According to r2SCAN, La6Co2In [C2/m] has a hyperbolic window width of 0.00 eV and an average interband dielectric loss factor ε″ over the 800–2500 nm band of 45.

According to r2SCAN, Mg<sub>6</sub>Ag<sub>5</sub> [Immm, No. 71] has a hyperbolic window width of 0.00 eV and an average interband dielectric loss factor ε″ over the 800–2500 nm band of 35.